Calculated properties

LAK gives Zr₃Nb₂TaGe₄ in P2/m (remark: doubtful: it includes the strain energy of another functional's geometry) an energy of mixing from Zr5TaGe4 and Nb5TaGe4 in the P4/m structure of -13.75 meV/atom.